Simulation summary

Zr3SiN (Cmcm)
functional: PET-OMat-S (machine-learned potential)
lowest ω_opt(Γ) (< 0 if imaginary): 116.8 cm⁻¹

RuTa5 (C2/m)
functional: MACE-MPA-0 (machine-learned potential)
lowest ω_opt(Γ) (< 0 if imaginary): 110.2 cm⁻¹

ordered GeSe0.5Te0.5 (Cm)
functional: DFT-PBEsol
lowest ω_opt(Γ) (< 0 if imaginary): 66.62 cm⁻¹

ZnGe2O5 (P-1)
functional: MACE-MPA-0+D3(BJ) (machine-learned potential)
lowest ω_opt(Γ) (< 0 if imaginary): 91.14 cm⁻¹